reaction Rh(hfac)* + O* → Rh* + CF3C(O)2CHC(CF3)O* on Rh(111), hfac: hexafluoroacetylacetonate by RPBE//rev-vdW-DF2 (remark: this method puts whole depositions too far uphill) → ΔrE for separately adsorbed species 0.87 eV
decomposition of surface-bound AlH3Cl to surface-bound AlH2Cl and hydrogen adatom on Cu(111) by r2SCAN+rVV10//rev-vdW-DF2 (remark: this method puts whole depositions too far uphill) → ΔrE for separately adsorbed species -0.11 eV
the reaction CH2C(CH)CH2* → CH2C(C)CH2* + H* on Ru(0001) by RPBE//rev-vdW-DF2 (remark: not checked against measurements) → ΔrE for separately adsorbed species -0.29 eV
CH3NCH(ads) → CH3N(ads) + CH(ads) on Al-terminated theta-CuAl2(001) by optB88-vdW//rev-vdW-DF2 (remark: not checked against measurements) → ΔrE for separately adsorbed species -1.28 eV
HI* + O* → OH* + I* on an Si-terminated Mo3Si(110) slab by RPBE//rev-vdW-DF2 (remark: not checked against measurements) → ΔrE for separately adsorbed species -1.23 eV
amorphous carbon-doped silicon oxide (SiCOH) with a methyl/Si molar ratio of two thirds (represented by Si27C18O45H54), reaction Si-CH3 + HBr → Si-Br + CH4 of one molecule with one Si-CH3 bond, for one 1.85 Å Si–C bond selected for low product energy, attacked Si coordinated by 3 O and 1 C, leaving C by 3 H and 1 Si, at 111°, 111° and 111° to the breaking bond by r2SCAN on r2SCAN+rVV10 geometries (remark: the same calculation in r2SCAN+rVV10 missed its lab check on reaction energies; the glass is a bond-switching model) → reaction energy E_rxn (w.r.t. the isolated molecule and bare glass, by-product outgassed, negative if downhill) -1.07 eV
Nb(110) with its terrace covered by 3.3 Cl per nm², etch step *NbOCl + *Cl → NbOCl2(g) (the Nb is an adatom, and takes Cl from the terrace), lateral cell area of 1.23 nm² by r2SCAN+rVV10 (remark: not checked against measurements) → ΔE_rxn before desorption of the products 0.50 eV, energy change to the adsorbed product in its lowest-energy binding mode found 0.37 eV
amorphous SiO2 with 4.1 OH per 100 Å² of surface, reaction O-[C3H9Si]* + MoCp2H2 → O-MoH(C5H5)2* + [C3H9Si]H (MoCp2H2 = bis(cyclopentadienyl)dihydridomolybdenum) at a full inhibitor layer of (dimethylamino)trimethylsilane (bound by SiMe3(NMe2) + H* → SiC3H9* + C2H7N; 2.8 per nm²), less one molecule per cell,, lateral cell area: 1.45 nm² by HSE06-D3(BJ)//r2SCAN+rVV10 (remark: not checked against measurements; one patch of a glass that a learned potential made; the slab has a lower form) → energy of the adsorbed products relative to the separated reactants 0.83 eV, reaction energy including product desorption, relative to the separated reactants 1.57 eV
H2_ads → 2 H_ads on Ir(111) (CH precoverage = 7.8 nm⁻²), simulation cell of 1.03 nm² in the surface plane by optB88-vdW//rev-vdW-DF2 (remark: not checked against measurements) → ΔrE for separately adsorbed species -0.46 eV
the reaction H2O* + F* → HF* + OH* on W(110) by RPBE//rev-vdW-DF2 (remark: not checked against measurements) → ΔrE for separately adsorbed species 0.37 eV
reaction SiN* → N* + Si* on Ru/Si-terminated CsCl-type RuSi(110) by r2SCAN+rVV10//rev-vdW-DF2 (remark: not checked against measurements) → ΔrE for separately adsorbed species 0.70 eV
bare molybdenum(110), reaction Mo(CO)6 → Mo(CO)5* + CO* at a full inhibitor layer of C6H6 (bound by C6H6 → C6H5* + ½ H2; 2.6 per nm²), lateral cell area: 1.54 nm² by r2SCAN+rVV10 (remark: not checked against measurements; the inhibitors move aside, over an unknown barrier) → energy of the adsorbed products relative to the separated reactants -1.79 eV
Si(001)-(2×1):H, reaction H* + H* → H2(g) (recombinative desorption) at neighbouring atoms of two dimers in one row (Si-H and Ge-H), 2.36 nm² slab cell by rev-vdW-DF2//r2SCAN+rVV10 (remark: not checked against measurements) → net reaction energy to the desorbed, separated products 1.89 eV, energy of reaction to the adsorbed products (desorption not included) 1.78 eV, energy cost of desorbing the gaseous product from the surface 0.10 eV
amorphous Y2Si2O7, reaction Y-O + HF → Y-F + H-O of one molecule with one Y-O bond, at one 2.41 Å bond picked for a low transition state, with the attacked Y bonded to 8 O, and the leaving O to 1 Si and 3 Y at angles of 96°, 101° and 151° to the bond by PBE0-D3(BJ) on r2SCAN+rVV10 geometries (remark: the same calculation in r2SCAN+rVV10 missed its lab check on reaction energies; a learned potential made the glass; other bonds change too; the search is unsure in glasses with a metal; the molecule falls apart with no barrier; the attacked bond doesn't fully break) → E(product) − E(empty glass) − E(free molecule) -1.63 eV
bond-breaking step that turns adsorbed CH3C(CH2)NC(CH3)N into adsorbed CH3C(CH)NC(CH3)N plus hydrogen adatom on Al/Ni-terminated NiAl(110) by rev-vdW-DF2 (remark: not checked against measurements) → ΔrE for separately adsorbed species -0.01 eV
bond-breaking step that turns adsorbed SiFCH3 into adsorbed SiCH3 plus fluorine adatom on Ni/Si-terminated NiSi(111) by RPBE//rev-vdW-DF2 (remark: not checked against measurements) → ΔrE for separately adsorbed species -0.75 eV
bond-breaking step that turns adsorbed C2H6 into adsorbed C2H5 plus hydrogen adatom on Al/Co-terminated CoAl(110) by optB88-vdW//rev-vdW-DF2 (remark: not checked against measurements) → ΔrE for separately adsorbed species -0.11 eV
reaction CH2OH* → CH2* + OH* on Si-terminated PtSi(011) (axes b < a < c) by optB88-vdW//rev-vdW-DF2 (remark: not checked against measurements) → ΔrE for separately adsorbed species -1.05 eV
Al(N(CH3)2)3F* → Al(N(CH3)2)2F* + N(CH3)2* on the Al/Ir-terminated IrAl(110) surface by optB88-vdW//rev-vdW-DF2 (remark: this method puts whole depositions too far uphill) → ΔrE for separately adsorbed species -0.52 eV
amorphous Si3N4 with 4.3×10¹⁴ cm⁻² NH2 and 4.3×10¹⁴ cm⁻² NH, reaction N-H* + Hf(NO3)4 → N-Hf(NO3)3* + HNO3 at a full inhibitor layer of acetylacetone (enol) (bound by Hacac + NH2* → C5H7O2* + NH3; 3.4 per nm²), less one molecule per cell,, lateral cell area: 1.16 nm² by optB88-vdW//r2SCAN+rVV10 (remark: not checked against measurements; its edge-sharing tetrahedra may be unusually reactive; one patch of a glass that a learned potential made; the slab has a lower form) → reaction energy including product desorption, relative to the separated reactants 0.55 eV
reaction CHC* + O* → C2* + OH* on the Ni(111) surface by optB88-vdW//rev-vdW-DF2 (remark: not checked against measurements) → ΔrE for separately adsorbed species 0.72 eV
otherwise H-covered Si(110), reaction Si2H5* + H* → SiH2* + SiH4(g) (elimination from an adsorbed fragment; the group's SiH3 leaves with the other site's H, and its Si atom bonds to that site) at two bonded surface atoms (Si-Si2H5 and Si-H), 1.25 nm² cell by HSE06-D3(BJ)//r2SCAN+rVV10 with a CCSD(T) cluster correction (remark: not checked against measurements) → E(separated products) − E(initial state) 1.76 eV, reaction energy (to the adsorbed products, before desorption) 1.56 eV, ΔE for desorption of the volatile product 0.20 eV
amorphous HfO2 with 6.7 × 10¹⁴ F atoms/cm², reaction BuSH → SBu* + H* (by S-H scission; BuSH = butanethiol), lateral cell area: 1.19 nm² by r2SCAN+rVV10 (remark: not checked against measurements; one patch of a glass that a learned potential made; the slab has a lower form) → energy of the adsorbed products relative to the separated reactants -0.60 eV
dissociation of adsorbed OSiO into SiO* and O* on Si-terminated CoSi2(111) by RPBE//rev-vdW-DF2 (remark: not checked against measurements) → ΔrE for separately adsorbed species 1.19 eV